Computed values

Formula  Symmetry  Case  Method  Remark  Formation energy [eV]
rhombohedral AgCu3O2  R-3m  neutral Ag vacancy defect, 24-atom cell, from the pure elements  MACE-MPA-0 (machine-learned potential)  -  -0.1
rocksalt LiBr  Fm-3m  neutral Br vacancy defect, 54-atom cell, Li-rich  PBE+D3  doubtful: it includes the strain energy of another functional's geometry  1.0
cubic InN  -  neutral N vacancy defect, 32-atom cell, N-rich  PET-OMat-S+D3(BJ) (machine-learned potential)  -  1.2
tetragonal BaIn2SiGe  I4mm  neutral Ge vacancy defect, 25-atom cell, from the pure elements  r2SCAN  doubtful: it includes the strain energy of another functional's geometry  -0.1